First-principles data

We ran DFT-r2SCAN on an O atom (bonded to 1 Ga and 2 Zn; 2.53 Å from the defect) at interstitial H (charge -1; as H on metal; nearest metals Ga at 1.5 Å, Zn at 2.3 Å, Ga at 2.5 Å, Ga at 2.9 Å and Zn at 3.0 Å) in am-InGaZnO4 (remark: such values missed their lab check; a learned potential made the glass; the structure isn't a minimum in HSE06; usually not the lowest form at this charge; the sign means little, as η is near 1) and found that its quadrupole coupling C_Q of ¹⁷O is 4.52 MHz and its field-gradient asymmetry η is 0.95.